{"formula": "NiRuGe₄", "sg": "I4/mcm", "xc": "r2SCAN", "germanium 4p occupation number per atom": 2.6, "normalized first moment of the occupied Ge 4p projected density of states about EF [eV]": -4.20}
{"formula": "KPaGeO5", "sg": "C2/c", "xc": "r2SCAN", "germanium 4s occupation number per atom": 0.6, "occupied Ge 4s band centre relative to the VBM [eV]": -6.74, "germanium 4p occupation number per atom": 0.9, "occupied Ge 4p band centre relative to the VBM [eV]": -3.52, "oxygen 2p occupation number per atom": 4.8, "occupied O 2p band centre relative to the VBM [eV]": -1.82}
{"formula": "BaAu₃Si", "sg": "R3m", "xc": "r2SCAN", "barium 5p occupation number per atom": 6.0, "normalized first moment of the occupied Ba 5p projected density of states about EF [eV]": -14.14, "gold 5d occupation number per atom": 9.7, "normalized first moment of the occupied Au 5d projected density of states about EF [eV]": -5.14, "silicon 3p occupation number per atom": 3.4, "normalized first moment of the occupied Si 3p projected density of states about EF [eV]": -4.16}
{"formula": "ScTi4Co5", "sg": "P4/mmm", "xc": "r2SCAN", "scandium 3d occupation number per atom": 2.0, "normalized first moment of the occupied Sc 3d projected density of states about EF [eV]": -2.06, "titanium 3d occupation number per atom": 2.9, "normalized first moment of the occupied Ti 3d projected density of states about EF [eV]": -2.35, "cobalt 3d occupation number per atom": 7.8, "normalized first moment of the occupied Co 3d projected density of states about EF [eV]": -2.51}
{"formula": "In3(BF4)F2", "sg": "Cmcm", "xc": "r2SCAN+rVV10", "indium 5s occupation number per atom": 1.7, "occupied In 5s band centre relative to the VBM [eV]": -2.21, "indium 5p occupation number per atom": 0.6, "occupied In 5p band centre relative to the VBM [eV]": -3.54, "boron 2p occupation number per atom": 0.8, "occupied B 2p band centre relative to the VBM [eV]": -8.07}
{"formula": "SrLaMnWO₆", "sg": "I4̄", "xc": "r2SCAN+U", "lanthanum 5d occupation number per atom": 1.2, "occupied La 5d band centre relative to the VBM [eV]": -4.96, "lanthanum 4f occupation number per atom": 0.2, "occupied La 4f band centre relative to the VBM [eV]": -3.89, "manganese 3d occupation number per atom": 5.2, "occupied Mn 3d band centre relative to the VBM [eV]": -3.09}
{"formula": "Ba₅Sr₂Zn", "sg": "Pbam", "xc": "r2SCAN", "barium 5p occupation number per atom": 6.0, "normalized first moment of the occupied Ba 5p projected density of states about EF [eV]": -14.66, "zinc 3d occupation number per atom": 10, "normalized first moment of the occupied Zn 3d projected density of states about EF [eV]": -7.12}
{"formula": "C₄H₁₀O₃S", "sg": "P2₁/c", "xc": "r2SCAN+rVV10", "sulfur 3p occupation number per atom": 2.8, "occupied S 3p band centre relative to the VBM [eV]": -4.33}
{"formula": "Cu₈Au₄In", "sg": "Pmm2", "xc": "r2SCAN", "copper 3d occupation number per atom": 9.8, "normalized first moment of the occupied Cu 3d projected density of states about EF [eV]": -2.65, "gold 5d occupation number per atom": 9.7, "normalized first moment of the occupied Au 5d projected density of states about EF [eV]": -5.04, "indium 5s occupation number per atom": 1.2, "normalized first moment of the occupied In 5s projected density of states about EF [eV]": -6.02}
{"formula": "DyOs₂", "sg": "P6₃/mmc", "xc": "r2SCAN", "dysprosium 5d occupation number per atom": 2.2, "normalized first moment of the occupied Dy 5d projected density of states about EF [eV]": -2.75, "osmium 5d occupation number per atom": 6.9, "normalized first moment of the occupied Os 5d projected density of states about EF [eV]": -3.02}
{"formula": "Mg5IrAu2", "sg": "Pbam", "xc": "r2SCAN", "iridium 5d occupation number per atom": 8.8, "normalized first moment of the occupied Ir 5d projected density of states about EF [eV]": -2.29, "gold 5d occupation number per atom": 9.8, "normalized first moment of the occupied Au 5d projected density of states about EF [eV]": -5.28}
{"formula": "ScMgPdIn", "sg": "F-43m", "xc": "r2SCAN", "indium 5p occupation number per atom": 3.0, "normalized first moment of the occupied In 5p projected density of states about EF [eV]": -2.50}
{"formula": "Sr2HoTaO6", "sg": "P21/c", "xc": "r2SCAN", "holmium 5d occupation number per atom": 1.3, "occupied Ho 5d band centre relative to the VBM [eV]": -2.21, "tantalum 5d occupation number per atom": 2.3, "occupied Ta 5d band centre relative to the VBM [eV]": -3.08, "oxygen 2p occupation number per atom": 5.1, "occupied O 2p band centre relative to the VBM [eV]": -1.55}
{"formula": "La₅MgSn₃", "sg": "P6₃/mcm", "xc": "r2SCAN", "tin 5p occupation number per atom": 3.0, "normalized first moment of the occupied Sn 5p projected density of states about EF [eV]": -1.62}
{"formula": "CaNb₂S₄", "sg": "Pbcm", "xc": "r2SCAN", "niobium 4d occupation number per atom": 4.2, "sulfur 3p occupation number per atom": 4.7, "occupied S 3p band centre relative to the VBM [eV]": -4.47}
{"formula": "CaFeCoAs2", "sg": "I-4m2", "xc": "r2SCAN", "iron 3d occupation number per atom": 6.8, "normalized first moment of the occupied Fe 3d projected density of states about EF [eV]": -2.77, "cobalt 3d occupation number per atom": 7.9, "normalized first moment of the occupied Co 3d projected density of states about EF [eV]": -2.40, "arsenic 4s occupation number per atom": 1.7, "normalized first moment of the occupied As 4s projected density of states about EF [eV]": -12.00}
{"formula": "Be₄H₇Br", "sg": "Pmn2₁", "xc": "r2SCAN", "hydrogen 1s occupation number per atom": 1.1, "occupied H 1s band centre relative to the VBM [eV]": -2.79, "bromine 4p occupation number per atom": 5.2, "occupied Br 4p band centre relative to the VBM [eV]": -1.35}
{"formula": "LiSr₃Bi₂H", "sg": "Pnma", "xc": "r2SCAN+rVV10", "bismuth 6s occupation number per atom": 1.8, "occupied Bi 6s band centre relative to the VBM [eV]": -9.78, "bismuth 6p occupation number per atom": 4.9, "occupied Bi 6p band centre relative to the VBM [eV]": -1.19, "hydrogen 1s occupation number per atom": 1.6, "occupied H 1s band centre relative to the VBM [eV]": -3.47}
{"formula": "HfVO4F", "sg": "C2/m", "xc": "r2SCAN", "fluorine 2p occupation number per atom": 5.6, "occupied F 2p band centre relative to the VBM [eV]": -3.32}
{"formula": "Y₂RuPt", "sg": "P4/mmm", "xc": "r2SCAN", "yttrium 4d occupation number per atom": 2.0, "normalized first moment of the occupied Y 4d projected density of states about EF [eV]": -2.52, "ruthenium 4d occupation number per atom": 7.5, "normalized first moment of the occupied Ru 4d projected density of states about EF [eV]": -1.78, "platinum 5d occupation number per atom": 9.0, "normalized first moment of the occupied Pt 5d projected density of states about EF [eV]": -3.56}
{"formula": "Na₄BeH₆", "sg": "Cc", "xc": "r2SCAN", "hydrogen 1s occupation number per atom": 1.3, "occupied H 1s band centre relative to the VBM [eV]": -1.26}
{"formula": "K₃NdBi₂Se₆", "sg": "C2/m", "xc": "r2SCAN+rVV10", "selenium 4p occupation number per atom": 4.8, "occupied Se 4p band centre relative to the VBM [eV]": -1.42}
{"formula": "Mn₂FeInC", "sg": "P4/mmm", "xc": "r2SCAN", "manganese 3d occupation number per atom": 5.6, "normalized first moment of the occupied Mn 3d projected density of states about EF [eV]": -3.08, "iron 3d occupation number per atom": 6.6, "normalized first moment of the occupied Fe 3d projected density of states about EF [eV]": -2.80, "indium 5s occupation number per atom": 1.3, "normalized first moment of the occupied In 5s projected density of states about EF [eV]": -6.98}
{"formula": "MgFeSnO₄", "sg": "Imma", "xc": "r2SCAN+U", "iron 3d occupation number per atom": 6.2, "occupied Fe 3d band centre relative to the VBM [eV]": -3.28, "tin 5s occupation number per atom": 0.6, "occupied Sn 5s band centre relative to the VBM [eV]": -8.12, "tin 5p occupation number per atom": 0.9, "occupied Sn 5p band centre relative to the VBM [eV]": -5.79}